First-principles data

According to PET-OMat-S (machine-learned potential), MoRh₃Co₂ (space group P6̄m2) has a bulk modulus of 193 GPa.